Computed values

Formula  System  Theory  Remark  Vertical level above valence band of amorphous Hf0.5Zr0.5O2 (charge 0 to -1) [eV]  Relaxation energy after the vertical transition (charge 0 to -1) [eV]  Vertical level above valence band of amorphous Hf0.5Zr0.5O2 (charge -1 to 0) [eV]  Relaxation energy after the vertical transition (charge -1 to 0) [eV]  Mass-weighted displacement ΔQ between the charge states (0/-1) [amu^½ Å]
an O vacancy near the interface of amorphous Hf0.5Zr0.5O2 on amorphous SiO2  5.6 Å into the amorphous Hf0.5Zr0.5O2 from interface 1, at a site bonded to 3 Zr  HSE  one site in one model; the glass itself may hold the carrier; not converged with the cell's size; this method missed its lab check; includes rebonding  5.56  0.92  3.59  1.04  15.1